Calculated properties

Formula & System & Method & Remark & Result \\
\hline
amorphous In-Ga-Zn oxide (In:Ga:Zn = 1:3:2) & Zn atom (with a share of the trapped electrons; neighbours O at 1.92, 2.04 and 2.10 Å; nearest metal In at 2.52 Å; 4.68 Å from the defect) at an O vacancy holding one H (charge -1; as H on metal; the missing O was bonded to 1 In, 1 Ga and 2 Zn; nearest metals Ga at 1.5 Å, Zn at 1.9 Å, Zn at 2.6 Å, In at 2.7 Å and Ga at 3.6 Å) & HSE06 ΔSCF on r2SCAN geometries & not checked against measurements; a learned potential made the glass; it may ionize in a larger cell; metals trap two of the electrons, and in HSE06 such forms are almost never as stable as charge +1; without the cell's charged background, about 0.2 eV higher per unit of positive charge & zinc 2p core-level binding energy minus its mean value in the film without defects -0.43 eV \\
amorphous InGaZnO4 of low density (4.75 g/cm³) & Zn atom (neighbours O at 1.96, 1.97, 1.99 and 2.02 Å; nearest metal In at 2.96 Å; 2.57 Å from the defect) at interstitial H (charge +1; as a hydroxyl; nearest metals Zn at 2.6 Å, Zn at 2.6 Å and In at 3.1 Å) & LAK ΔSCF on r2SCAN geometries & not checked against measurements; a learned potential made the glass; without the cell's charged background, about 0.2 eV higher per unit of positive charge & zinc 2p core-level binding energy minus its mean value in the film without defects -0.20 eV \\
amorphous In-Ga-Zn oxide (In:Ga:Zn = 1:1:2) & Zn atom (with a share of the trapped electrons; neighbours O at 1.91, 1.98 and 2.08 Å; nearest metal Zn at 2.61 Å; 4.59 Å from the defect) at interstitial H (charge -1; as a hydroxyl; nearest metals In at 2.5 Å, In at 2.6 Å, Zn at 2.6 Å, Zn at 2.8 Å and In at 2.9 Å) & LAK ΔSCF on r2SCAN geometries & not checked against measurements; a learned potential made the glass; metals trap two of the electrons, and in HSE06 such forms are almost never as stable as charge +1; without the cell's charged background, about 0.2 eV higher per unit of positive charge & zinc 2p core-level binding energy minus its mean value in the film without defects -0.30 eV \\
amorphous 1:1:4 indium-gallium-zinc oxide & Zn atom (neighbours O at 1.96, 1.98, 1.99 and 2.01 Å; nearest metal Zn at 2.89 Å; 2.5 Å from the defect) at interstitial H (charge +1; as a hydroxyl; nearest metals Zn at 2.3 Å, Zn at 2.5 Å, Zn at 2.5 Å, In at 2.6 Å and Ga at 2.7 Å) & r2SCAN ΔSCF & not checked against measurements; a learned potential made the glass; without the cell's charged background, about 0.2 eV higher per unit of positive charge & zinc 2p core-level binding energy minus its mean value in the film without defects 0.37 eV \\
amorphous 2:1:1 indium-gallium-zinc oxide & Zn atom (neighbours O at 1.93, 2.00, 2.00, 2.10 and 2.28 Å; nearest metal In at 3.02 Å), non-defective cell, melt-quench realization 3 & r2SCAN ΔSCF & not checked against measurements; a learned potential made the glass & zinc 2p core-level binding energy minus its mean value in the film without defects -0.23 eV \\
amorphous In-Zn oxide (In:Zn = 1:5) & Zn atom (neighbours O at 1.90, 1.90 and 1.92 Å; nearest metal Zn at 2.91 Å; 2.17 Å from the defect) at an O vacancy (charge +2; the missing O was bonded to 2 In and 2 Zn; nearest metals In at 1.8 Å, Zn at 2.2 Å, Zn at 2.5 Å, In at 2.9 Å and Zn at 3.2 Å) & LAK ΔSCF on r2SCAN geometries & not checked against measurements; a learned potential made the glass; without the cell's charged background, about 0.2 eV higher per unit of positive charge & zinc 2p core-level binding energy minus its mean value in the film without defects 0.77 eV \\
wurtzite zinc(II) oxide & vacancy–Ag defect pair (V$_{\mathrm{O}}$–Ag$_{\mathrm{Zn}}$), charge +1, atom: Zn with 3 O at 1.89 to 1.91 Å, 2.3 Å from the defect & PBEsol ΔSCF on r2SCAN geometries & such values missed their lab check, which had only other elements & ΔBE(Zn 2p) vs. defect-free bulk 1.08 eV \\
amorphous In-Ga-Zn oxide (In:Ga:Zn = 2:2:1) & Zn atom (neighbours O at 1.95, 1.97, 1.97 and 2.02 Å; nearest metal Ga at 2.94 Å), defect-free, quenched sample 7 & LAK ΔSCF on r2SCAN geometries & not checked against measurements; a learned potential made the glass & zinc 2p core-level binding energy minus its mean value in the film without defects -0.05 eV \\
amorphous oxide of Ga and Zn in the atomic ratio 1:1 & Zn atom (with a share of the trapped electrons; neighbours O at 1.95, 2.06 and 2.08 Å; nearest metal Zn at 2.41 Å; 2.5 Å from the defect) at interstitial H (charge -1; as a hydroxyl; nearest metals Ga at 2.5 Å, Ga at 2.5 Å, Zn at 2.5 Å, Zn at 2.6 Å and Zn at 2.8 Å) & r2SCAN ΔSCF & not checked against measurements; a learned potential made the glass; metals trap two of the electrons, and in HSE06 such forms are almost never as stable as charge +1; without the cell's charged background, about 0.2 eV higher per unit of positive charge & zinc 2p core-level binding energy minus its mean value in the film without defects -0.62 eV \\
amorphous oxide of In and Zn in the atomic ratio 1:1 & Zn atom (neighbours O at 1.84, 1.87 and 1.91 Å; nearest metal Zn at 3.02 Å; 3.52 Å from the defect) at interstitial H (charge +1; as a hydroxyl; nearest metals Zn at 2.3 Å, Zn at 2.5 Å, In at 2.6 Å, Zn at 2.9 Å and In at 2.9 Å) & LAK ΔSCF on r2SCAN geometries & not checked against measurements; a learned potential made the glass; without the cell's charged background, about 0.2 eV higher per unit of positive charge & zinc 2p core-level binding energy minus its mean value in the film without defects 0.55 eV \\
amorphous In-Zn oxide (In:Zn = 1:3) & Zn atom (with a share of the trapped electrons; neighbours O at 2.01, 2.05 and 2.05 Å; nearest metal Zn at 2.45 Å; 4.82 Å from the defect) at interstitial H (charge -1; as a hydroxyl; nearest metals Zn at 2.3 Å, Zn at 2.5 Å, Zn at 2.6 Å, In at 2.7 Å and Zn at 3.0 Å) & HSE06 ΔSCF on r2SCAN geometries & not checked against measurements; a learned potential made the glass; it may ionize in a larger cell; metals trap two of the electrons, and in HSE06 such forms are almost never as stable as charge +1; without the cell's charged background, about 0.2 eV higher per unit of positive charge & zinc 2p core-level binding energy minus its mean value in the film without defects -0.61 eV \\
amorphous In-Ga-Zn oxide (In:Ga:Zn = 4:1:1) & Zn atom (neighbours O at 1.87, 1.90, 2.00 and 2.11 Å; nearest metal In at 2.90 Å), defect-free, quenched sample 1 & LAK ΔSCF on r2SCAN geometries & not checked against measurements; a learned potential made the glass & zinc 2p core-level binding energy minus its mean value in the film without defects 0.12 eV \\
amorphous 5:1:6 indium-gallium-zinc oxide & Zn atom (neighbours O at 1.87, 1.97 and 2.03 Å; H at 1.63 Å; nearest metal Zn at 2.60 Å; 1.63 Å from the defect) at an O vacancy holding one H (charge -1; as H on metal; the missing O was bonded to 2 In and 2 Zn; nearest metals Zn at 2.0 Å, Zn at 2.1 Å, In at 2.1 Å, In at 2.3 Å and In at 3.7 Å) & LAK ΔSCF on r2SCAN geometries & not checked against measurements; a learned potential made the glass; metals trap two of the electrons, and in HSE06 such forms are almost never as stable as charge +1; includes a lasting rearrangement of the glass; without the cell's charged background, about 0.2 eV higher per unit of positive charge & zinc 2p core-level binding energy minus its mean value in the film without defects 0.11 eV \\
a-Al$_{2}$O$_{3}$-coated a-In$_{3}$GaZn$_{2}$O$_{8}$ & Zn atom (bonded to 2 O at 1.92 to 2.04 Å and 1 In at 2.60 Å; 1.5 Å from the defect's centre; 2.5 Å into the amorphous In3GaZn2O8 from the interface) at an O vacancy (charge 0; 2.8 Å into the amorphous In3GaZn2O8 from the interface) in a stack & HSE06 ΔSCF & atoms' shifts narrowly missed their lab check; one small model of the interface; includes a wider rearrangement of the stack & E$_{B}$ − ⟨E$_{B}$⟩ for Zn 2p (average taken inside the amorphous In$_{3}$GaZn$_{2}$O$_{8}$ without the defect) -0.04 eV \\
amorphous 4:2:3 indium-gallium-zinc oxide & Zn atom (neighbours O at 1.93, 1.97, 2.05 and 2.05 Å; nearest metal Ga at 3.16 Å; 2.48 Å from the defect) at interstitial H (charge +1; as a hydroxyl; nearest metals Zn at 2.4 Å, Zn at 2.5 Å, Zn at 2.6 Å, In at 2.8 Å and In at 3.6 Å) & HSE06 ΔSCF on r2SCAN geometries & not checked against measurements; a learned potential made the glass; includes a lasting rearrangement of the glass; without the cell's charged background, about 0.2 eV higher per unit of positive charge & zinc 2p core-level binding energy minus its mean value in the film without defects 0.25 eV \\
amorphous 1:4:1 indium-gallium-zinc oxide & Zn atom (neighbours O at 1.95, 2.02, 2.03, 2.10 and 2.33 Å; nearest metal Ga at 2.80 Å), non-defective cell, melt-quench realization 2 & r2SCAN ΔSCF & not checked against measurements; a learned potential made the glass & zinc 2p core-level binding energy minus its mean value in the film without defects 0.09 eV \\
amorphous oxide of Ga and Zn in the atomic ratio 1:5 & Zn atom (with a share of the trapped electrons; neighbours O at 1.89, 2.00 and 2.20 Å; nearest metal Ga at 2.35 Å; 4.73 Å from the defect) at interstitial H (charge -1; as a hydroxyl; nearest metals Zn at 2.4 Å, Zn at 2.4 Å, Zn at 2.4 Å, Ga at 2.9 Å and Zn at 2.9 Å) & HSE06 ΔSCF on r2SCAN geometries & not checked against measurements; a learned potential made the glass; metals trap two of the electrons, and in HSE06 such forms are almost never as stable as charge +1; without the cell's charged background, about 0.2 eV higher per unit of positive charge & zinc 2p core-level binding energy minus its mean value in the film without defects -0.54 eV \\
amorphous 5:1:3 indium-gallium-zinc oxide & Zn atom (neighbours O at 1.91, 1.98, 2.02 and 2.04 Å; nearest metal Zn at 2.99 Å; 3.75 Å from the defect) at interstitial H (charge +1; as a hydroxyl; nearest metals Zn at 2.4 Å, In at 2.5 Å, In at 2.8 Å, In at 3.0 Å and In at 3.1 Å) & LAK ΔSCF on r2SCAN geometries & not checked against measurements; a learned potential made the glass; without the cell's charged background, about 0.2 eV higher per unit of positive charge & zinc 2p core-level binding energy minus its mean value in the film without defects 0.20 eV \\
amorphous 3:1:1 indium-gallium-zinc oxide & Zn atom (neighbours O at 1.89, 1.91 and 1.97 Å; nearest metal In at 2.92 Å; 2.59 Å from the defect) at an O vacancy (charge +2; the missing O was bonded to 1 In and 3 Zn; nearest metals Zn at 2.2 Å, Zn at 2.6 Å, In at 2.7 Å, Zn at 2.7 Å and Zn at 3.3 Å) & HSE06 ΔSCF on r2SCAN geometries & not checked against measurements; a learned potential made the glass; without the cell's charged background, about 0.2 eV higher per unit of positive charge & zinc 2p core-level binding energy minus its mean value in the film without defects 1.05 eV \\
a-Al$_{2}$O$_{3}$-coated a-InGaZnO$_{4}$ & Zn atom (bonded to 3 O at 2.04 to 2.18 Å and 1 Ga at 2.41 Å; 3.4 Å from the defect's centre; 1.8 Å into the amorphous InGaZnO4 from the interface) at C on O's site with added H (charge +3; 0.3 Å into the amorphous InGaZnO4 from the interface) in a stack & HSE06 ΔSCF & atoms' shifts narrowly missed their lab check; one small model of the interface; includes a wider rearrangement of the stack; atoms move off their sites; a lower structure may be missing & defect-induced shift in the Zn 2p binding energy of the same atom 0.37 eV \\
amorphous In-Ga-Zn oxide (In:Ga:Zn = 2:1:2) & Zn atom (neighbours O at 1.84, 1.93, 1.97 and 2.12 Å; nearest metal In at 2.85 Å; 3.42 Å from the defect) at interstitial H (charge +1; as a hydroxyl; nearest metals In at 2.5 Å, In at 2.7 Å, In at 2.8 Å, Zn at 2.8 Å and In at 2.9 Å) & HSE06 ΔSCF on r2SCAN geometries & not checked against measurements; a learned potential made the glass; includes a lasting rearrangement of the glass; without the cell's charged background, about 0.2 eV higher per unit of positive charge & zinc 2p core-level binding energy minus its mean value in the film without defects -0.44 eV \\
amorphous 3:1:2 indium-gallium-zinc oxide & Zn atom (neighbours O at 1.99, 2.05, 2.05 and 2.14 Å; H at 1.82 Å; nearest metal In at 2.74 Å; 1.82 Å from the defect) at interstitial H (charge -1; as H on metal; nearest metals Zn at 1.8 Å, In at 1.9 Å, In at 2.8 Å, Zn at 3.1 Å and Ga at 3.3 Å) & r2SCAN ΔSCF & not checked against measurements; a learned potential made the glass; usually not the lowest form at this charge; without the cell's charged background, about 0.2 eV higher per unit of positive charge & zinc 2p core-level binding energy minus its mean value in the film without defects -0.13 eV \\
amorphous 1:3:6 indium-gallium-zinc oxide & Zn atom (with a share of the trapped electrons; neighbours O at 2.02, 2.05 and 2.07 Å; nearest metal Zn at 2.51 Å; 5.13 Å from the defect) at interstitial H (charge -1; as a hydroxyl; nearest metals Zn at 2.5 Å, Zn at 2.6 Å, Zn at 2.7 Å, Ga at 2.8 Å and Ga at 2.8 Å) & LAK ΔSCF on r2SCAN geometries & not checked against measurements; a learned potential made the glass; metals trap two of the electrons, and in HSE06 such forms are almost never as stable as charge +1; without the cell's charged background, about 0.2 eV higher per unit of positive charge & zinc 2p core-level binding energy minus its mean value in the film without defects 0.13 eV \\
amorphous SiO2 on amorphous InGaZnO4 & Zn atom (bonded to 4 O at 1.90 to 2.05 Å; 2.4 Å from the defect's centre; 3.8 Å into the amorphous InGaZnO4 from the interface) at interstitial H (charge +1; 6.0 Å into the amorphous InGaZnO4 from the interface) in a stack & r2SCAN ΔSCF on HSE06 geometries & atoms' shifts narrowly missed their lab check; one small model of the interface & E$_{B}$ − ⟨E$_{B}$⟩ for Zn 2p (average taken inside the amorphous InGaZnO$_{4}$ without the defect) 0.37 eV \\